First-principles data

[DFT-HSE06] 4H-carborundum, vanadium substitutional on Si, 4H polytype, charge -1, spin 1, on the quasi-cubic site of Si, about C3v symmetry, nucleus: C with 3 Si at 1.85 Å and 1 V at 2.06 Å, 2.06 Å from the atom with the most spin: ¹³C hyperfine tensor eigenvalue with the smallest absolute value = -12.4 MHz, middle principal component of the carbon-13 HFC tensor (ordered by magnitude) = -14.2 MHz, largest-magnitude principal component of the carbon-13 HFC tensor = -14.2 MHz, core polarisation term of the ¹³C isotropic HFCC = 1.56 MHz
[DFT-HSE06] diamond (carbon), complex of Ge on a lattice site and a native C interstitial, charge +1, spin 1/2, about C1 symmetry, nucleus: C with 3 C at 1.39 to 1.50 Å and 1 Ge at 1.82 Å, 2.13 Å from the atom with the most spin: ¹³C hyperfine tensor eigenvalue with the smallest absolute value = 70.0 MHz, middle principal component of the carbon-13 HFC tensor (ordered by magnitude) = 74.2 MHz, largest-magnitude principal component of the carbon-13 HFC tensor = 102 MHz, core polarisation term of the ¹³C isotropic HFCC = -8.58 MHz